Simulation summary

formula; case; functional; remark; thermochemical threshold E_th(0 K) [eV]
gas-phase ion-pair formation e⁻ + AlMe2(tBu) → AlMe(tBu)⁺ + CH3⁻ + e⁻; -; PBE0-D3(BJ)//ωB97X-D3(BJ); not checked against measurements; 9.46
gas-phase dissociative electron attachment e⁻ + MgCl(NHMe) → MgCl⁻ + NHMe; -; r2SCAN-D4//ωB97X-D3(BJ); not checked against measurements; 1.46
electron-induced dipolar dissociation of gaseous GaH(NH2) into H⁻ and Ga(NH2)⁺; -; r2SCAN-D4//ωB97X-D3(BJ); not checked against measurements; 9.29
process AuBr(g) + e⁻ → Au⁺(g) + Br(g) + 2e⁻; -; ωB97M-V//ωB97X-D3(BJ); not checked against measurements; 11.45
electron-induced dipolar dissociation of gaseous ZrFCl2 into F⁻ and ZrCl2⁺; -; ωB97M-V//ωB97X-D3(BJ); not checked against measurements; 10.70
gas-phase DEA reaction AsO2Cl + e⁻ → AsO2 + Cl⁻; -; CCSD(T)//ωB97X-D3(BJ); not checked against measurements; -0.87
dissociative electron ionisation of an isolated CoHCl2 molecule giving neutral CoHCl, Cl⁺ and 2 outgoing electrons; -; ωB97M-V//ωB97X-D3(BJ); not checked against measurements; 15.63
electron-induced dipolar dissociation of gaseous C2F3I into F⁻ and CF2CI⁺; parent molecule: trifluoroiodoethylene; r2SCAN-D4//ωB97X-D3(BJ); not checked against measurements; 10.37